TaNbO$_5$ [Pmc2$_1$], -3% uniaxial strain parallel to [100] by DFT (PBEsol) → electron band mass 0.63 m_0
SnSi2Ge3 [Imm2] by r2SCAN+SOC → electron band mass 0.26 m_0
Li$_2$TaNbO$_6$ [R-3] by DFT (PBE) → electron band mass 0.63 m_0
Cs$_4$MgAs$_2$Cl$_{12}$ [R-3m], biaxially strained by +1% in the (10-10) plane, cell otherwise fixed by PBE+D3(BJ) (remark: doubtful) → electron band mass 0.56 m_0
SrNb$_2$O$_6$ [P4/mmm], (001) plane strained biaxially by +2.25% by DFT (PBE) (remark: doubtful) → electron band mass 0.42 m_0
Zn3SSeTe [P3m1] by mBJ → electron band mass 0.23 m_0
trigonal Se [P3$_1$21], under uniaxial strain of +2% in the [11-20] direction, other dimensions fixed by PBE+D3(BJ) (remark: doubtful: it relaxed to a cell whose proportions differ from the given one's by over 8%) → electron band mass 0.11 m_0
HfTiO4 [I-4m2], +0.75% shear strain between [110] and [001] by DFT (PBEsol) (remark: doubtful: the cells may differ in a second way, such as a distortion that only some of them made, so their differences needn't come from the stated change) → electron band mass 0.96 m_0
MgGeSn2N4 [C2], +1.5% shear strain between [001] and [010] by DFT (PBE) → electron band mass 0.46 m_0
HfZr$_2$SiO$_8$ [I-4], under an applied pressure of 20 GPa by DFT (PBE) → electron band mass 1.34 m_0
Al3PAs2 [Imm2] by revPBE (remark: doubtful) → electron band mass 0.33 m_0
Pb8S3Se5 [Pm], -0.8% biaxial strain in the (001) plane by rev-vdW-DF2 (remark: doubtful: the gap is so narrow that the bands may be inverted) → electron band mass 0.13 m_0